Crystal  Space group  Case  Functional  Volume [Å³ per atom]
ordered Ge₀.₅Si₀.₅O₂  Cmmm  under uniaxial strain of -1% in the [001] direction  rigid-ion Morse (force field)  9
SrCa6Ge  P4/mmm  -  DFT (LDA)  33